First-principles data

The point defect F(O) (6-fold site) in Na4NpO5 (space group I4/m, tetragonal) (1 out of 15) was studied in DD-RSH-CAM, where its computed E_gap (HOMO-LUMO) equals 0.000 eV, its net spin magnetisation per cell equals 4 Bohr magnetons and its largest atomic spin magnetic moment equals 1.856 Bohr magnetons.

Within vdW-DF3-opt2, the point defect Be(Ga) (site 7 of 7) in Ga7P2As3Sb2 (space group P1, triclinic) (1 out of 14) is found to have a computed E_gap (HOMO-LUMO) of 0.000 eV.

Within HSE06, the point defect Ga(Hg) in Ag2HgGeSe2Te2 (space group C2, monoclinic) (1 out of 4) is found to have a computed E_gap (HOMO-LUMO) of 0.000 eV.

Within r²SCAN+D3(BJ)-ATM, the point defect Si(P) (site 3 of 3) in In2NP (space group Cm, monoclinic) (1 out of 9) is found to have a computed E_gap (HOMO-LUMO) of 0.000 eV.

The point defect Al(Ge) (site 1 of 2) in YGe2NbO8 (space group I-4m2, tetragonal) (1 out of 8) was studied in HSE06, where its computed E_gap (HOMO-LUMO) equals 0.000 eV.

Within optB86b-vdW, MgCu2SnSe4 (space group I-4, tetragonal) (remark: doubtful: the k-points may have missed a band edge, or a crossing of bands) is found to have a computed E_gap (HOMO-LUMO) of 0.016 eV.

A neutral Sb vacancy in YZnSbO (space group P4/nmm) (32-atom cell) was studied in HSE06 (remark: doubtful: the moment doesn't fit the electron count, so bands are partly filled on this k-mesh), where its computed E_gap (HOMO-LUMO) equals 0.000 eV, its net spin magnetisation per cell equals 0.500 Bohr magnetons and its largest atomic spin magnetic moment equals 0.080 Bohr magnetons.

Within PBEsol, the point defect In(i)^{0} in ScIn2Ga2N5 (space group Cm, monoclinic) (30-site supercell) is found to have a computed E_gap (HOMO-LUMO) of 0.000 eV.

The point defect Sn(Se) in zincblende HgSe (space group F-43m, cubic) (6.25% Sn substitution) was studied in r2SCAN (remark: doubtful: the moment doesn't fit the electron count, so bands are partly filled on this k-mesh), where its computed E_gap (HOMO-LUMO) equals 0.000 eV.

Ag substituting for Se (site 1 of 2) in epsilon-InSe (space group P-6m2) (1 in 16) was studied in HSE06, where its computed E_gap (HOMO-LUMO) equals 0.000 eV.

The point defect Se(Sb) (site 4 of 4) in In5Al3As4Sb4 (space group R3m, rhombohedral) (1 out of 12) was studied in PBEsol (remark: doubtful: it relaxed to a cell whose proportions differ from the given one's by over 8%), where its computed E_gap (HOMO-LUMO) equals 0.000 eV.

Within GFN1-xTB (tight binding), ordered Ge0.875Si0.125 (space group P-4m2, tetragonal) is found to have a computed E_gap (HOMO-LUMO) of 0.056 eV.

The point defect I(Se) (site 3 of 4) in Pb2SnSe3 (space group P2/m, monoclinic) (1 out of 12) was studied in PBEsol, where its computed E_gap (HOMO-LUMO) equals 0.000 eV.

Within PBEsol, the point defect V(Mg)^{0} (site 3 of 3) in Li4Mg2SiGe (space group Cmm2, orthorhombic) (32-site supercell) is found to have a computed E_gap (HOMO-LUMO) of 0.000 eV.

The point defect As(Ga)^{0} (site 2 of 3) in In4Ga3PAs6 (space group P1, triclinic) (28-site supercell) was studied in r²SCAN+D4, where its computed E_gap (HOMO-LUMO) equals 0.170 eV.

Within HSE06, Li2Sb (space group P31c, trigonal) is found to have a computed E_gap (HOMO-LUMO) of 0.000 eV.

Zn substituting for Ga (site 1 of 2) in HgGa2Po4 (space group I-4) (1 in 10) was studied in PBEsol, where its computed E_gap (HOMO-LUMO) equals 0.000 eV.

Within DD-r²SCANH, the point defect Ge(Bi) (6-fold site) in Bi2Se2ClI (space group P3m1, trigonal) (1 out of 8) is found to have a computed E_gap (HOMO-LUMO) of 1.013 eV, a net spin magnetisation per cell of 1 Bohr magnetons and a largest atomic spin magnetic moment of 0.237 Bohr magnetons.

Within WC, the point defect V(Mg)^{0} (site 2 of 2) in Mg2Cd3HgTe6 (space group P3m1, trigonal) (36-site supercell) is found to have a computed E_gap (HOMO-LUMO) of 0.000 eV.

The point defect As(Se) (site 1 of 2) in ordered HgS0.25Se0.75 (space group Pmm2, orthorhombic) (1 out of 12) was studied in HSE06, where its computed E_gap (HOMO-LUMO) equals 0.000 eV.

The point defect Si(In) (site 1 of 4) in In4Te2SeS (space group R3m, rhombohedral) (1 out of 16) was studied in rVV10, where its computed E_gap (HOMO-LUMO) equals 0.000 eV.

The point defect Te(Cr) in hexagonal CrSi2 (16.7% Te substitution) was studied in HSE06, where its computed E_gap (HOMO-LUMO) equals 0.000 eV.

Within rev-vdW-DF2, the point defect H(i)^{0} in RbNaPtF6 (space group P312, trigonal) (27-site supercell) is found to have a computed E_gap (HOMO-LUMO) of 1.054 eV.

Within HSE06, the point defect Cu(Ga)^{0} in CuGaSi2O6 (space group R3, rhombohedral) (40-site supercell) (remark: doubtful: the k-mesh, or the interpolation on it, may be too coarse) is found to have a computed E_gap (HOMO-LUMO) of 0.056 eV.